Computed values

bare Rh(111) surface, surface Rh atom (bonded to 9 Rh, and to I and Ti of the adsorbate; 0.1 Å above the adsorbate-free surface's top heavy atom; one of 4 alike) beside intact adsorbed TiI4, adsorbate coverage of 1.01 per nm²
functional: r2SCAN on r2SCAN+rVV10 geometries
remark: partly dissociated, with a bond stretched by over 18%; at best metastable, as a reacted form is lower
Rh Bader charge (ground state): -0.15 e
final-state Bader charge of Rh, including the core-hole charge: -0.23 e
range of initial-state Rh 3d5/2 core-level shifts among like atoms (max − min): 0.20 eV